At the r2SCAN meta-GGA level, La2Pt4Zn3Ga (P-4m2) shows a per-atom electron population of the occupied La(5d) states of 2.2, an occupied La 5d band centre relative to EF of -2.95 eV, a per-atom electron population of the occupied La(4f) states of 0.2, an occupied La 4f band centre relative to EF of -2.22 eV, a per-atom electron population of the occupied Pt(5d) states of 9.1 and an occupied Pt 5d band centre relative to EF of -3.46 eV.